First-principles data

With harmonic transition-state theory on optB88-vdW//rev-vdW-DF2, we obtain for AlCl2(a) → AlCl(a) + Cl(a) on Al3Sc(111)-Al/Sc (remark: the same calculation in rev-vdW-DF2 missed its lab check on barriers) a log10 of the forward rate constant in s⁻¹ (200 °C) of 10.6, a log10 of the forward rate constant in s⁻¹ (300 °C) of 11.0, a log10 of the forward rate constant in s⁻¹ (400 °C) of 11.3 and a log10 of the backward rate constant in s⁻¹ (300 °C, per site at unit coverages) of 10.5.
Calculations on the reaction SiMe3(NMe2) → SiMe3* + NMe2* (with further changes of bonds; SiMe3(NMe2) = (dimethylamino)trimethylsilane) on bare C54-TiSi2(001) (1.57 nm² cell) with optB88-vdW//r2SCAN+rVV10 (remark: r2SCAN+rVV10 missed its lab check on barriers; the slab has a lower form) yield a transition-state energy (relative to the separated reactants) of -0.14 eV.
With rev-vdW-DF2//r2SCAN+rVV10, we obtain for the reaction O-SiH2(NHtBu)* + H2O + H2O → O-SiH2(OH)* + tBuNH2 + H2O (co-reactant's ligand exchange; following O-H* + SiH2(NHtBu)2 → O-SiH2(NHtBu)* + tBuNH2; the grafted Si is bonded to one O of the surface) on hydroxylated (101) surface of α-cristobalite SiO2, 4.9 OH nm⁻², all single silanols (1.63 nm² surface cell) (remark: r2SCAN+rVV10 missed its lab check on barriers; a higher saddle may lie on the way; a lower path may exist) an activation barrier (from the adsorbed state) of 0.82 eV, a transition-state energy (relative to the separated reactants) of -0.35 eV, a reverse barrier (from the adsorbed products) of 0.84 eV and an overall barrier (largest rise from any state to a later one, desorption included) of 1.10 eV.
With r2SCAN on r2SCAN+rVV10 geometries, we obtain for an unsupported orthorhombic GeO2(110) film (α-PbO2 type, Pbcn, 4 cation layers) (Miller indices referred to a 4.3 × 5.3 × 4.8 Å cell, clean surface) (remark: not checked against measurements) a surface energy (mean of both faces) of 1.44 J/m², an energy relative to the bulk rutile (P42/mnm) phase of 476.3 meV per cation, an energy of the crystal that it was cut from relative to the bulk rutile (P42/mnm) phase of 108.8 meV per cation and a magnitude of the difference between its faces' vacuum levels of 0.01 eV.
With a collision-limit estimate on PBE0-D3(BJ), we obtain for the gas-phase reaction TiCl3(OCH2CF3) → TiCl3 + OCH2CF3 (remark: not checked against measurements) a log10 of an upper bound on the high-pressure rate constant in s⁻¹ (200 °C) of -21.8, a log10 of an upper bound on the high-pressure rate constant in s⁻¹ (300 °C) of -14.7 and a log10 of an upper bound on the high-pressure rate constant in s⁻¹ (400 °C) of -9.7.
Calculations on a neutral W atom interacting with a neutral Bi atom in vacuum (lowest electronic state found, relative to the separated-atom limit) with scalar-relativistic ωB97M-V (remark: not checked against measurements) yield an interaction energy (0.45 Å apart) of 8058.8 eV, an interaction energy (0.5 Å apart) of 5590.3 eV, an interaction energy (0.6 Å apart) of 2894.8 eV, an interaction energy (0.7 Å apart) of 1617.1 eV, an interaction energy (0.8 Å apart) of 945.0 eV and an interaction energy (0.9 Å apart) of 573.3 eV.
With BEEF-vdW on rescaled rev-vdW-DF2 geometries, we obtain for Hf in place of one Al atom 1.1 Å below the Al-terminated Al3Ta(110) surface (remark: the same calculation in rev-vdW-DF2 missed its lab check on pure metals) a substitution energy (Hf taken from solid Hf, Al returned to solid Al) of 0.69 eV and a segregation energy (from the like site 4.0 Å deep, negative if this site is favored) of -0.01 eV.
Calculations on the Σ79 (11 1 6)[11-2] symmetric tilt grain boundary in bcc W with PBEsol (remark: the same calculation in r2SCAN missed its lab check) yield a grain boundary energy of 2.910 J/m².
Calculations on the gas-phase reaction CoCl2 + SiH4 → CoHCl + SiH3Cl with r2SCAN-D4//PBE0-D3(BJ) (remark: not checked against measurements; the saddle lies below the separated products; oxidative addition wasn't searched) yield an activation enthalpy at 298 K (one step, from separated reactants) of 62.0 kJ/mol.
Calculations on MoOF4_ads + AlH3_ads → AlH3F_ads + MoOF3_ads over Mo(110) with r2SCAN+rVV10//rev-vdW-DF2 (remark: the same calculation in rev-vdW-DF2 missed its lab check; a reactant or product has no intact minimum; further bonds break past the saddle) yield an activation barrier from the separately adsorbed reactants of 0.38 eV.
Calculations on interstitial O in amorphous In-Ga-Zn oxide (In:Ga:Zn = 3:1:1) (at a site where it rests at charge 0 as a peroxide ion, with O bonded to Ga at 2.08 Å, In at 2.11 Å, and O bonded to In at 2.18 Å, In at 2.24 Å, In at 2.43 Å, Fermi level at the conduction band minimum, against ½O2) with r2SCAN (remark: a learned potential made the glass; not checked against measurements, and a related check on crystals missed; a single hole may be bound too weakly; one site in one model; a lower form of another sort isn't counted) yield a formation energy (charge -1) of 0.21 eV.
Calculations on an interstitial Mo atom in Si-I (neutral, defect concentration 1 × 10²⁰ cm⁻³) with PBEsol (partly with r2SCAN force constants) + T-matrix and Boltzmann transport (remark: the same calculation in r2SCAN missed its lab check; from a small supercell, whose images affect the defect strongly) yield a lattice thermal conductivity at 200 K of 84.2 W/(m K), a lattice thermal conductivity at 400 K of 46.7 W/(m K) and a lattice thermal conductivity at 600 K of 33.3 W/(m K).
With r2SCAN+rVV10, we obtain for the etch step (*Si)2GeF2 + HF(g) → (*Si)GeF3 + *SiH (HF breaking the Ge-Si back bond; once the site has reacted with 1 HF) on (100)-(2×1) Si0.5Ge0.5 with one H on each dimer atom (1.22 nm² cell, Ge site starting with 1.74 and 1.76 Å bonds to F and 2.39 and 2.39 Å bonds to Si) (remark: one random arrangement of the alloy) a Ge-F distance at the transition state (a bond that the reaction forms) of 1.96 Å, a Si-H distance at the transition state (a bond that the reaction forms) of 1.79 Å, a F-H distance at the transition state (a bond that the reaction breaks) of 1.17 Å, a Ge-Si distance at the transition state (a bond that the reaction breaks) of 2.94 Å and a lower bound on the transition state's imaginary frequency of 898 cm-1.
With rev-vdW-DF2, we obtain for the step in which adsorbed CH3C(O)CHC(CH2)O and adsorbed O react to give adsorbed CH2C(O)CHC(CH2)O and adsorbed OH on Rh(111) (remark: this method missed its lab check; the barrier may be too low, as DFT didn't follow the whole path) an activation barrier from the separately adsorbed reactants of 0.85 eV.
With ωB97M-V//ωB97X-D3(BJ), we obtain for Sn(OH)⁺ formation from gas-phase SnO(OH) (e⁻ + SnO(OH) → Sn(OH)⁺ + O + 2e⁻) (remark: not checked against measurements) a thermochemical threshold energy at 0 K of 10.22 eV.
With r2SCAN+rVV10//rev-vdW-DF2, we obtain for Co(CO)3(NO)* on Si-terminated CoSi2(111) (remark: the same calculation in rev-vdW-DF2 missed its lab check) an adsorption energy (negative if bound) of -0.46 eV and a formation energy (against Co(s), CH4(g), H2O(g), NH3(g) and H2(g)) of 9.59 eV.